Calculated properties

crystal, space group, functional, remark, result
MgV2S3, R-3c, GGA-PBEsol, -, maximum local magnetic moment 1.86 Bohr magnetons; μ_0M_s 0.00 T; FM stabilisation energy against the most favourable competing order -261 meV per magnetic atom
monoclinic Ca4NiO5, C2/m, r2SCAN+U, the magnetic order is undecided, maximum local magnetic moment 1.72 Bohr magnetons; μ_0M_s 0.18 T; FM stabilisation energy against the most favourable competing order 0.0 meV per magnetic atom
rhombohedral Fe2Ga3Al5, R-3m, r²SCAN, -, maximum local magnetic moment 1.76 Bohr magnetons; μ_0M_s 0.25 T; spin polarization ratio at the Fermi energy (absolute value) 65 %; FM stabilisation energy against the most favourable competing order 226 meV per magnetic atom
Mn2AlSi, I4/mmm, r²SCAN, -, maximum local magnetic moment 2.98 Bohr magnetons; μ_0M_s 0.00 T; spin polarization ratio at the Fermi energy (absolute value) 0.00 %; FM stabilisation energy against the most favourable competing order -52.2 meV per magnetic atom